LAK gives Al3Pt2 (#164) (ε_[11-20] = -2%, uniaxial) a DOS near E_F (about ±0.2 eV) of 0.161 states/eV per atom.